Calculated properties

crystal  symmetry  system  theory  remark  result
Al-substituting Sn at the [001] symmetric tilt Σ5 (310) grain boundary in CsCl-type NiAl  -  one solute atom per 0.78 nm²  r2SCAN meta-GGA  not checked against measurements  energy of the solute at its most stable segregation site minus that on a substitutional site in bulk NiAl -0.89 eV
a-InGaZnO4  -  Ga atom (bonded to 4 O; 2.98 Å from the defect) at an O vacancy holding two H (charge +2; as one H on metal and a hydroxyl; the missing O was bonded to 2 Ga and 1 Zn; nearest metals Ga at 1.8 Å, Ga at 1.9 Å, Zn at 2.5 Å, Zn at 3.9 Å and Ga at 3.9 Å)  HSE06 on r2SCAN geometries  such values missed their lab check; a learned potential made the glass  C_Q(⁷¹Ga) -20.1 MHz
(111) BaF2 surface  -  reaction Ba* + 2 F* + 2 Sn(acac)2(g) → Ba vacancy + Ba(acac)2(g) + 2 SnF(acac)(g) at a top Ba atom (originally bonded to 7 F), 1.48 nm² cell  rev-vdW-DF2//r2SCAN+rVV10  r2SCAN+rVV10 missed its lab check on which materials etch  ΔE_rxn per atom removed (overall reaction) 4.66 eV
CHCHC adsorbed on Mo(321)  -  -  rev-vdW-DF2  -  q_ads (Bader) -1.47 e; adsorbate-induced work function change, one adsorbate per 1.11 nm² -0.09 eV; harmonic ν_max of the adsorbate 2981 1/cm
an isolated pair of neutral Ne and V atoms  -  lowest electronic state found, head-on collision, by centre-of-mass energy  scalar-relativistic r2SCAN  not checked against measurements; r2SCAN's free V atom has a configuration that isn't the lowest in CCSD(T)  classical turning point at 1 eV 1.820 Å; classical turning point at 3 eV 1.595 Å; classical turning point at 10 eV 1.346 Å; classical turning point at 30 eV 1.104 Å; classical turning point at 100 eV 0.811 Å
cubic cobalt disilicide  No. 225  self-supporting film (orientation (111), thickness 1.12 nm), 11 atomic layers, both faces Si-terminated and cut 1.53 Å above the next Si layer, 300 K, current along [1-21]  PBEsol on rescaled r2SCAN geometries  not checked against measurements  G_ball/W 10.9 G₀/nm; G_ballistic/A 0.753 ×10¹⁵ S/m²; area-normalized ballistic conductance relative to bulk 0.919; CRTA conductivity divided by the bulk value at identical τ 0.621
B-Nb2O5  C2/c  interstitial P  HSE06 hybrid DFT  a lower state may be missing; an unsure finite-size correction; this method missed its lab check on levels  emission FWHM at 300 K for hole capture in charge state +4 0.74 eV
Σ57 (445)[1-10] symmetric tilt grain boundary in fcc Cu  -  -  GGA-PBEsol  not checked against measurements; a lower structure may exist; the cut leaves faces that lie above the crystal's plain ones; may depend on the cell's size  separation energy 3.10 J/m^2
otherwise H-terminated Si0.75Ge0.25(001)-(2×1), coherently strained to Si (−1.0% strain)  -  reaction Ge2H6(g) → GeH3* + GeH3* (dissociative adsorption; GeH3 goes to the Ge atom and GeH3 to the Si atom) at the two atoms of one dimer (bare Si and bare Ge), 2.36 nm² cell  transition-state theory on ωB97M-V//r2SCAN+rVV10  r2SCAN+rVV10 missed its lab check on barriers; one random arrangement of the alloy  log10(k/s⁻¹) from the adsorbed state at 800 °C 8.1; log10(k/s⁻¹) from the adsorbed state at 1000 °C 8.8
the reaction CNH2* → CNH* + H* on Al/Co-terminated CoAl(110)  -  -  rev-vdW-DF2  this method missed its lab check  Ea from the adsorbed reactant 1.42 eV
gas-phase dissociation SiF3(NEt2) → SiF3 + NEt2  -  -  ωB97M-V//ωB97X-D3(BJ)  not checked against measurements  bond cleavage energy at 0 K 4.56 eV
amorphous Al2O3 with 7.2 OH/nm²  -  reaction [C4H9O3P]H* + Mo(NtBu)2(NMe2)2 → [C4H9O3P]Mo(NtBu)2(NMe2)* + HNMe2 (Mo(NtBu)2(NMe2)2 = bis(tert-butylimido)bis(dimethylamido)molybdenum) at a full inhibitor layer of butylphosphonic acid (bound by BuPO3H2 + OH* → PC4H10O3* + H2O; 5.4 per nm²), 1.11 nm² cell  HSE06-D3(BJ)//r2SCAN+rVV10  not checked against measurements; a chelated product may be lower; one patch of a glass that a learned potential made; the reference layer relaxed to a lower form; the slab has a lower form  ΔE, separated reactants → adsorbed products 0.27 eV; ΔEr for non-interacting reactants going to non-interacting products 0.41 eV
diamond cubic Si  Fd-3m  Ga on Si's site next to interstitial Fe, charge 0, spin 3/2, about C3v symmetry, nucleus: Fe with 9 Si at 2.44 to 2.80 Å and 1 Ga at 2.49 Å, part of the defect and with the most spin  PBEsol on HSE06 geometries  -  spin density integrated over the atom's Voronoi cell 2.224 electrons
hexagonal LiPt  No. 187  r2SCAN structure  PBEsol + Boltzmann transport with a constant mean free path  the same calculation in r2SCAN missed its lab check; the mean Hall coefficient's sign depends on the scattering that is assumed; so anisotropic that a polycrystal's value can lie far from the mean  low-field Hall coefficient R0 for H ∥ a at T = 295 K -1.59 ×10⁻¹⁰ m³/C; low-field ordinary Hall coefficient RH at 295 K for B ∥ c 1.18 ×10⁻¹⁰ m³/C; directionally averaged low-field Hall coefficient R0 at T = 295 K -0.668 ×10⁻¹⁰ m³/C
isolated neutral Cs–Bi atom pair  -  lowest electronic state found, spin-unrestricted  scalar-relativistic CCSD(T)  unlike r2SCAN's  N↑ − N↓ at 0.7 Å separation 4; N↑ − N↓ at 0.8 Å separation 4
the reaction SiCl3I* → SiCl3* + I* on Si-terminated NbSi2(10-12)  -  -  harmonic transition-state theory on RPBE//rev-vdW-DF2  -  log10 of the site-normalized backward rate constant in s⁻¹ at unit coverages, 300 °C 1.4; base-10 logarithm of the reactive sticking coefficient at 300 °C -9.7